Computed values

reaction Ru(CH2CHCHCH2)(PhEt)* → Ru(cyclo[C(CHCH3)CHCHCHCHCH])(CH2CHCHCH2)* + H* on Ru(0001) precovered with 7.5 O per nm², 1.59 nm² cell, PhEt: ethylbenzene
functional: harmonic transition-state theory on rev-vdW-DF2
remark: this method missed its lab check on clean surfaces' barriers; may be too fast, as any rise to the separated fragments isn't counted
log10 γ (reaction probability per gas-phase collision with the surface, no blocking by the layer, 300 °C): 0.0

reaction Rh(MeCp)(chd)* → Rh(cyclo[CH2CHCHCHCHCH])(MeCp)* + H* on Rh(211) precovered with 7.9 O per nm², 1.78 nm² cell, chd: 1,3-cyclohexadiene
functional: harmonic transition-state theory on r²SCAN+rVV10//rev-vdW-DF2
remark: the same calculation in rev-vdW-DF2 missed its lab check on clean surfaces' barriers; the surface itself rearranges; the layer rearranges into a higher form than its reference, and a lower one may exist; the slab's lower magnetic state isn't used; may be too fast, as any rise to the separated fragments isn't counted
log10 γ (reaction probability per gas-phase collision with the surface, no blocking by the layer, 300 °C): 0.0

reaction IrCp(CO)2* → IrCp(CO)* + CO* on Ir(111) precovered with 5.6 NH per nm², A = 1.61 nm²
functional: harmonic transition-state theory on r²SCAN+rVV10//rev-vdW-DF2
remark: the same calculation in rev-vdW-DF2 missed its lab check on clean surfaces' barriers; the layer has a lower arrangement that the search missed; counts from the reactant's rearranged layer; the top may be too high, as its layer is in a higher form than the reactant's; the search may have missed a lower arrangement of the layer; may be too fast, as any rise to the separated fragments isn't counted
log10 γ (reaction probability per gas-phase collision with the surface, no blocking by the layer, 300 °C): 0.0

surface reaction CH3OH_ads → CH3O_ads + H_ads on Mo(110) with 5.3 × 10¹⁴ cm⁻² of preadsorbed Cl, A = 1.12 nm²
functional: harmonic transition-state theory on r²SCAN+rVV10//rev-vdW-DF2
remark: the same calculation in rev-vdW-DF2 missed its lab check on clean surfaces' barriers; the layer rearranges into a higher form than its reference, and a lower one may exist; any barrier to entering the layer is left out
log10 γ (reaction probability per gas-phase collision with the surface, no blocking by the layer, 300 °C): -0.4